Sn3AsTe2 (#12), (001) surface, t_film = 19.7 Å; DFT (LDA); density of states within about 0.2 eV of the Fermi level: 0.440 states/eV per atom
Cs2CdAsH (#11), (100) surface, t_film = 21.7 Å; DFT-HSE06; theoretical smallest direct gap: 1.645 eV
GeGa4Se7 (#7), Sb substitutional on Se (Sb_Se) (site 2 of 7), site fraction 1/28; DFT-r2SCAN; substitution energy: 2.03 eV
Pt2Pd2Sn (C2/m), (001) surface, 13.3 Å film; DFT-PBEsol; density of states within about 0.2 eV of the Fermi level: 0.756 states/eV per atom
Ca3Pt7Zn2 (#12), Al substitutional on Zn (Al_Zn), site fraction 1/6; r²SCAN+D3(BJ)-ATM; density of states within about 0.4 eV of the Fermi level: 0.458 states/eV per atom
Fe4Pd5 (I4/mmm); DFT-PBEsol; volume: 13.4 Å³/atom
MgMoFe4 (F-43m), W substituting for Mo, 1 in 4; DFT-PBEsol (remark: doubtful); density of states within about 0.4 eV of the Fermi level: 0.981 states/eV per atom; spin polarisation near the Fermi level: -6.88 %; net spin moment of the cell: 22.89 μB; largest spin moment on one atom: 1.634 μB
CsPb2F5 (#139); PBEsol+D3(BJ); theoretical widest gap near the Fermi level: 3.522 eV; theoretical gap between filled and empty levels: 3.522 eV
SnGe2SiSe4S4 (#3); MS1; theoretical band gap: 2.37 eV
delafossite AgAlO2 (#166), Ni substitutional on Al (Ni_Al), site fraction 1/7; DFT-r2SCAN; lattice constant a: 2.886 Å; lattice constant c: 18.36 Å; mean distance from the doped site to its 6 nearest neighbours: 1.972 Å; change in volume per atom: 0.410 %
HfZrS2Se2 (P2/m), Bi substituting for Se (next to 3 Zr), 1 in 8; DFT-PBEsol (remark: doubtful: it includes the strain energy of another functional's geometry); substitution energy: 2.39 eV
In2Al3PAs4 (P1), Te substituting for P, 1 in 4; DFT (LDA) (remark: doubtful: it includes the strain energy of another functional's geometry); substitution energy: 1.13 eV
InCl3, 2D form; DFT-HSE06; electron affinity: 3.77 eV
Cs4Pb4I9Br3 (#6); DFT-r2SCAN; hole mass (harmonic mean over directions): 1.306 m_e; energy of mixing from CsPbBr3 and CsPbI3 in the Pnma structure: 8.090 meV/atom
RuPdGa2, (110) thin film, about 9 Å thick, with aluminum in place of the outermost gallium; v2-sregTM; work function: 4.88 eV
Ti5Ga2N3 (R-3m), Sn substituting for Ti (site 3 of 3), 5% Sn; DFT-PBEsol; density of states within about 0.4 eV of the Fermi level: 0.453 states/eV per atom